Calculated properties

r2SCAN meta-GGA run on Ti3Ni4Bi2Sb2 (I-42m, No. 121) (remark: signs depend on the cell's orientation) finished: electro-optic coefficient r41 = 0.44 pm/V, electro-optic coefficient r63 = 0.41 pm/V
r2SCAN meta-GGA run on Li3TaO4 (Pmn21, No. 31) (remark: signs depend on the cell's orientation) finished: electro-optic coefficient r33 = 1.26 pm/V, electro-optic coefficient r13 = 0.49 pm/V, electro-optic coefficient r51 = 0.38 pm/V, electro-optic coefficient r42 = 0.35 pm/V, electro-optic coefficient r23 = 0.16 pm/V